Simulation summary

crystal & space group & system & functional & minimum optical phonon frequency ω$_{min}$ at the Γ point (imaginary modes negative) [cm⁻¹] \\
\hline
ilmenite-type zinc metastannate & - & biaxial ε$_∥$ = +3%, (0001) plane & rigid-ion Morse (force field) & 106.4 \\
Pb2ZrSnO6 & Pmm2 & - & MACE-MPA-0 (machine-learned potential) & -65.30 \\